According to LDA against the same mixture, Zr$_{5}$Al$_{3}$B (P6$_{3}$/mcm) (compare: mixture) has an energy in LDA above the mixture of its competing phases of 67 meV per atom.
At the PBE level, potassium plumbate (Cmc2$_{1}$) shows a formation energy of -1.2 eV per atom.